Calculated properties

1. TaNbN2(11-20) surface in P-6m2, thickness t = 6.0 Å: PBE mean density of states in a window of roughly ±0.2 eV centred on EF 0.591 states/eV per atom
2. MoSeTe in Pm, isolated sheet, 1L: LDA mean density of states in a window of roughly ±0.2 eV centred on EF 0.238 states/eV per atom
3. Pt3Se4Te2(100) surface in C2/m, thickness t = 13.4 Å: PBEsol mean density of states in a window of roughly ±0.2 eV centred on EF 0.390 states/eV per atom
4. Na2AgSn(10-10) surface in P6_3/mmc, thickness t = 8.4 Å: PBE mean density of states in a window of roughly ±0.2 eV centred on EF 0.719 states/eV per atom
5. Os in P63/mmc, (10-10) surface, 9.4 Å film: rev-vdW-DF2 mean density of states in a window of roughly ±0.2 eV centred on EF 0.964 states/eV per atom
6. orthorhombic ruthenium diboride(100) surface, thickness t = 7.1 Å: r2SCAN+rVV10 mean density of states in a window of roughly ±0.2 eV centred on EF 0.289 states/eV per atom
7. TiVSi4 in F222: revPBE mean density of states in a window of roughly ±0.2 eV centred on EF 0.338 states/eV per atom
8. MnPdTe2(11-20) surface in P-3m1, thickness t = 4.1 Å: PW91 mean density of states in a window of roughly ±0.2 eV centred on EF 0.655 states/eV per atom, spin polarization ratio near the Fermi energy 64.61 %, largest local magnetic moment (spin contribution) 3.770 μ_B
9. Sn2Si3C2Ge3 in R3m: PBEsol (remark: doubtful) mean density of states in a window of roughly ±0.2 eV centred on EF 0.196 states/eV per atom
10. TaTi in Pm-3m, (110) surface, 6.9 Å film: PBE mean density of states in a window of roughly ±0.2 eV centred on EF 1.674 states/eV per atom
11. NbWMo2 in Cmm2: r2SCAN mean density of states in a window of roughly ±0.2 eV centred on EF 0.446 states/eV per atom, mean carrier speed at the Fermi energy 7.236 10⁵ m/s
12. lutetium monoselenide, film with its surfaces parallel to the (110) planes, ~10 Å thick, outermost Lu replaced by Sn: PBEsol mean density of states in a window of roughly ±0.2 eV centred on EF 0.478 states/eV per atom
13. titanium monosulfide(11-20) surface in P-6m2, thickness t = 8.0 Å: LDA mean density of states in a window of roughly ±0.2 eV centred on EF 0.955 states/eV per atom
14. TiMoSi2(100) surface in Pmn2_1, thickness t = 4.0 Å: PBEsol mean density of states in a window of roughly ±0.2 eV centred on EF 0.881 states/eV per atom
15. ScAu2(100) surface in I4/mmm, thickness t = 5.3 Å: r2SCAN mean density of states in a window of roughly ±0.2 eV centred on EF 0.688 states/eV per atom
16. Ti2Mo3, film with its surfaces parallel to the (100) planes, slab thickness ca. 13 Å, Miller indices {211} in the underlying cubic lattice, Nb substitution at the outermost Ti positions: RPBE (remark: doubtful) mean density of states in a window of roughly ±0.2 eV centred on EF 0.815 states/eV per atom
17. TiRuGe(001) surface in P4/nmm, thickness t = 12.1 Å: PBE mean density of states in a window of roughly ±0.2 eV centred on EF 0.472 states/eV per atom
18. Nb3B2(100) surface in P4/mbm, thickness t = 9.3 Å: PBEsol mean density of states in a window of roughly ±0.2 eV centred on EF 0.545 states/eV per atom
19. IrPtGe2(100) surface in Pmn2_1, thickness t = 3.6 Å: LDA mean density of states in a window of roughly ±0.2 eV centred on EF 0.683 states/eV per atom
20. Fe2Co5, film with its surfaces parallel to the (100) planes, slab thickness ca. 8 Å, Miller indices {310} in the underlying cubic lattice, Mn substitution at the outermost Fe positions: r2SCAN mean density of states in a window of roughly ±0.2 eV centred on EF 0.674 states/eV per atom, spin polarization ratio near the Fermi energy -68.75 %, largest local magnetic moment (spin contribution) 3.936 μ_B
21. PtPdCo2 in Pmmm: WC mean density of states in a window of roughly ±0.2 eV centred on EF 1.226 states/eV per atom, spin polarization ratio near the Fermi energy -70.24 %, largest local magnetic moment (spin contribution) 1.937 μ_B
22. Nb2S3Te in Pmn2_1, isolated sheet, 1L: r2SCAN mean density of states in a window of roughly ±0.2 eV centred on EF 0.726 states/eV per atom
23. HfSeTe in P3m1, isolated sheet, N = 5 layers: PBE+D3(BJ) mean density of states in a window of roughly ±0.2 eV centred on EF 0.217 states/eV per atom
24. Na4PdPtAs4(100) surface in C2/m, thickness t = 20.4 Å: PBE mean density of states in a window of roughly ±0.2 eV centred on EF 0.150 states/eV per atom